DFT results

Q: What does WC give for orthorhombic WVO5 in Pmn21, No. 31 (remark: doubtful: it includes the strain energy of another functional's geometry)?
A: The formation energy is -2.21 eV/atom.

Task: estimate the PET-OMAD-S (machine-learned potential) result for rhombohedral MoZrN2 in R-3m, No. 166.
Answer: formation energy -1.13 eV/atom

Q: What does PET-OMat-S+D3(BJ) (machine-learned potential) give for SnSi3C4 in P3m1?
A: The formation energy is 0.08 eV/atom.

Q: What does PBEsol give for rhombohedral PbGeSeTe in R3m, No. 160?
A: The formation energy is -0.29 eV/atom.